Computed values

Crystal & Space group & Case & Method & Result \\
\hline
antifluorite Na2S & - & hole transport & HSE06 with spin–orbit coupling & thermopower S with 1e+18 carriers/cm³ at 600 K 864 μV/K; thermopower S with 1e+19 carriers/cm³ at 600 K 666 μV/K; thermopower S with 1e+20 carriers/cm³ at 600 K 468 μV/K; thermopower S with 1e+21 carriers/cm³ at 600 K 274 μV/K \\
monoclinic ZrO2 & - & hole transport & r2SCAN with spin–orbit coupling & thermopower S with 1e+18 carriers/cm³ at 600 K 754 μV/K; thermopower S with 1e+19 carriers/cm³ at 600 K 555 μV/K; thermopower S with 1e+20 carriers/cm³ at 600 K 357 μV/K; thermopower S with 1e+21 carriers/cm³ at 600 K 161 μV/K \\
BaAgSeF & P4/nmm & electrons & r2SCAN with spin–orbit coupling & thermopower S with 1e+18 carriers/cm³ at 600 K -449 μV/K; thermopower S with 1e+19 carriers/cm³ at 600 K -256 μV/K; thermopower S with 1e+20 carriers/cm³ at 600 K -97 μV/K \\
Sr2CrN3 & P-1 & electrons & HSE06 with spin–orbit coupling & thermopower S with 1e+18 carriers/cm³ at 600 K -670 μV/K; thermopower S with 1e+19 carriers/cm³ at 600 K -472 μV/K; thermopower S with 1e+20 carriers/cm³ at 600 K -278 μV/K; thermopower S with 1e+21 carriers/cm³ at 600 K -107 μV/K \\